First-principles data

- unsupported (010) nanosheet comprising 7 cationic layers of orthorhombic Pca21-ZrO2, polar c axis, bare surfaces: r2SCAN+rVV10 (remark: not checked against measurements) layer-averaged cation Bader charge (cation layer 7, numbered from the side with the higher vacuum level) 2.58 e
- unsupported (011) nanosheet comprising 8 cationic layers of orthorhombic Pca21-HfO2, polar c axis, 37 Å² surface cell with 3 H2O adsorbed per face and 1 H⁺ moved from the P+ face to the P− face: r2SCAN+rVV10 (remark: not checked against measurements) ⟨q_Bader⟩ of cations in cation layer 7 (numbered from the surface that P points to) 2.67 e, ⟨q_Bader⟩ of cations in cation layer 8 (numbered from the surface that P points to) 2.65 e
- substrate-free Hf0.5Zr0.5O2 film 10 cation layers thick, cut parallel to the (110) plane of the monoclinic P21/c crystal, alternating Hf and Zr planes, bare surfaces: r2SCAN+rVV10 (remark: not checked against measurements) layer-averaged cation Bader charge (cation layer 7, numbered from the side with the higher vacuum level) 2.66 e, layer-averaged cation Bader charge (cation layer 8, numbered from the side with the higher vacuum level) 2.66 e, layer-averaged cation Bader charge (cation layer 9, numbered from the side with the higher vacuum level) 2.64 e, layer-averaged cation Bader charge (cation layer 10, numbered from the side with the higher vacuum level) 2.58 e